Computed values

Compound; Symmetry; Theory; Median energy of the optical transitions [eV]
CuAlBr4; C2, #5; GGA-PBEsol; 7.691